DFT results

At the MACE-MPA-0 (machine-learned potential) level, In_Pt× (site 2 of 3) in ordered YPt₂In₀.₅Ga₁.₅ (space group P4̄m2, no. 115) (pure-element reservoirs, 30-atom supercell) shows a formation energy of 1.7 eV.
At the r²SCAN level, Cuᵢ× in K₂AcLaS₄ (space group P2/m, no. 10) (pure-element reservoirs, 32-atom supercell) shows a formation energy of 2.4 eV.
At the PET-OMat-S (machine-learned potential) level, Liᵢ× in AgTlSnF₆ (space group P312, no. 149) (pure-element reservoirs, 27-atom supercell) shows a formation energy of -2.2 eV.
According to r²SCAN, Al_Y× in Mg₃Y₃PdCuAl (space group P3, no. 143) (pure-element reservoirs, 27-atom supercell) has a formation energy of 1.1 eV.